Y3Ni2Au [P4/mmm] by BEEF-vdW => ΔE_f -0.55 eV/atom
MoNbTa2 [Fm-3m, No. 225] by HSE06 hybrid DFT (remark: doubtful: it includes the strain energy of another functional's geometry) => ΔE_f -0.08 eV/atom
Br4CrRb2 [I4/mmm, No. 139] by MACE-MPA-0 (machine-learned potential) => ΔE_f -1.45 eV/atom
AlBGaP2Sb [C2, No. 5] by r2SCAN meta-GGA => ΔE_f -0.13 eV/atom